Calculated properties

formula; symmetry; case; theory; result
LiIr₂CuO₆; R3; -; mBEEF; average DOS within approximately ±0.2 eV of the Fermi level 0.531 states/eV per atom
Ce₂Pt₄ZnSn₃; P4̄m2; -; r2SCAN; "average DOS within approximately ±0.2 eV of the Fermi level 0.597 states/eV per atom; DOS spin polarization near EF 12.14 %; highest spin magnetic moment among all atomic sites 0.953 μ_B"
V3Hf4Ga; Pmmm; -; r2SCAN; "average DOS within approximately ±0.2 eV of the Fermi level 0.467 states/eV per atom; DOS spin polarization near EF -72.03 %; highest spin magnetic moment among all atomic sites 2.316 μ_B"
Ta₃W₃Mo₂; Immm; -; PBEsol; average DOS within approximately ±0.2 eV of the Fermi level 0.466 states/eV per atom
SrCaAu₂Sn₂; P3̄m1; -; PBEsol; average DOS within approximately ±0.2 eV of the Fermi level 0.323 states/eV per atom
NbFe₃; Pm3̄m; -; MS-B86bl; "average DOS within approximately ±0.2 eV of the Fermi level 0.655 states/eV per atom; mean carrier speed at the Fermi energy 3.842 10⁵ m/s; DOS spin polarization near EF -36.73 %; highest spin magnetic moment among all atomic sites 1.049 μ_B"
Hf₃Ti₃CoSeS; P6̄; +1.6% biaxial strain in the (0001) plane, other dimensions held; HSE06; "average DOS within approximately ±0.2 eV of the Fermi level 0.406 states/eV per atom; E_strained − E_unstrained 8.395 meV per atom; average in-plane stress (tensile positive) 5.007 GPa"
YRu₂GaC; Cmcm; -; vdW-DF2; average DOS within approximately ±0.2 eV of the Fermi level 0.836 states/eV per atom
Sc₂InS; R3m; +3.38% shear strain between [0001] and [1-100]; r²SCAN+rVV10; "average DOS within approximately ±0.2 eV of the Fermi level 0.509 states/eV per atom; mean carrier speed at the Fermi energy 3.821 10⁵ m/s"
BaPdCuGa; R3m; -; WC; average DOS within approximately ±0.2 eV of the Fermi level 0.642 states/eV per atom
TiPt2Al; P4/mmm; -3% biaxial strain in the (001) plane, other dimensions held; SCAN; "average DOS within approximately ±0.2 eV of the Fermi level 0.454 states/eV per atom; mean carrier speed at the Fermi energy 4.719 10⁵ m/s; E_strained − E_unstrained 38.87 meV per atom; average in-plane stress (tensile positive) -16.64 GPa"
AlNi; C2/m; +1.5% biaxial strain in the (001) plane; r2SCAN; "average DOS within approximately ±0.2 eV of the Fermi level 0.401 states/eV per atom; E_strained − E_unstrained 5.367 meV per atom; average in-plane stress (tensile positive) 4.578 GPa"
YRh₂Al₂; I4/mmm; -; HSE06; average DOS within approximately ±0.2 eV of the Fermi level 0.439 states/eV per atom
HfHgGa₂; P4/mmm; -; LDA; "average DOS within approximately ±0.2 eV of the Fermi level 0.330 states/eV per atom; mean carrier speed at the Fermi energy 7.494 10⁵ m/s"
YFe2Ge2; I4/mmm; -; PBEsol; "average DOS within approximately ±0.2 eV of the Fermi level 0.974 states/eV per atom; DOS spin polarization near EF -48.93 %; highest spin magnetic moment among all atomic sites 0.555 μ_B; orbital moment m_orb of the most strongly magnetic element 0.016 μ_B"
Fe7Ga3; C2/m; -; MVS; "average DOS within approximately ±0.2 eV of the Fermi level 0.537 states/eV per atom; DOS spin polarization near EF -40.85 %; highest spin magnetic moment among all atomic sites 2.758 μ_B"